* pristine W(110), reaction [C5H4N]* + Mo(cht)(CO)3 → [C5H4N]Mo(cht)(CO)2* + CO (Mo(cht)(CO)3 = tricarbonyl(cycloheptatriene)molybdenum) at a full inhibitor layer of pyridine (bound by pyridine → C5H4N* + ½ H2; 4.7 per nm²), 1.48 nm² supercell, gas pressure 10 Pa: transition-state theory on r2SCAN+rVV10 (remark: not checked against measurements; a higher saddle may lie on the way; a spectator ligand has slipped on or left its metal; an unconfirmed saddle; with estimated vibrations) log10 of the pre-exponential factor for the reaction from the adsorbed state in s⁻¹ at 250 °C 9.4, log10 of the surface reaction rate constant relative to the adsorbed state, k in s⁻¹, T = 250 °C -13.6
* bare TiN(100), reaction MoCl5 → MoCl4* + Cl* at a full inhibitor layer of p-toluidine (bound by toluidine → C7H8N* + ½ H2; 5.6 per nm²), less one molecule per cell,, 1.78 nm² cell, gas at 10 Pa: transition-state theory on r2SCAN+rVV10 (remark: not checked against measurements; each molecule is taken to wait as the bound ion; from a constrained structure, not a true saddle; the adsorbed precursor is ionized, so this holds only at about one per cell; the top may be a constrained point on the way into the layer; with estimated vibrations) log10 of the pre-exponential factor for the reaction from the adsorbed state in s⁻¹ at 400 °C 11.2, log10 of the surface reaction rate constant relative to the adsorbed state, k in s⁻¹, T = 400 °C -6.1